Calculated properties

Q: What does r²SCAN give for a pair made of silicon replacing hafnium and carbon replacing oxygen in monoclinic HfO2 (P2_1/c) (O site in a shell of 4 Hf, mean radius 2.20 Å, charge states -1 and -2 with net moments of 1 μB and 0 μB respectively) (remark: one charge is never the lowest (negative U); such energies were too low in their lab check)?
A: The vertical emission energy if radiative (electron capture at charge -1) is 0.91 eV and the vertical photoionization energy (electron release from charge -2) is 2.95 eV.

Q: What does DD-r²SCAN give for nitrogen replacing oxygen in cubic Y2O3 (total magnetic moment 1 μB for q = +4 and 2 μB for q = +3, metastable configuration at q = +3) (remark: it has rearranged away from the named sites; one charge is never the lowest (negative U); such values missed their lab check)?
A: The vertical emission energy if radiative (electron capture at charge +4) is 2.20 eV and the vertical photoionization energy (electron release from charge +3) is 4.42 eV.